DFT results

Compound & Case & Functional & Remark & ¹⁷O isotropic hyperfine coupling constant [MHz] & ¹⁷O hyperfine tensor eigenvalue closest to zero [MHz] & Intermediate-magnitude principal value of the ¹⁷O hyperfine tensor [MHz] & Largest-magnitude ¹⁷O A-tensor principal component [MHz] \\
\hline
a-InGaZnO4 cooled at a rate of 3 × 10¹² K/s & O atom (neighbours Ga at 1.91 Å (which has 5 O), Zn at 1.94 Å (3 O), In at 2.12 Å (5 O); 2.93 Å from the defect) at an O vacancy (charge +1; the missing O was bonded to 1 In, 1 Ga and 2 Zn; nearest metals Ga at 1.6 Å, In at 2.1 Å, Zn at 2.5 Å, Zn at 2.5 Å and Zn at 3.7 Å) & r²SCAN & not checked against measurements; a learned potential made the glass; this form is never the stable one in HSE06 & -42.9 & -29.6 & -30.0 & -69.1 \\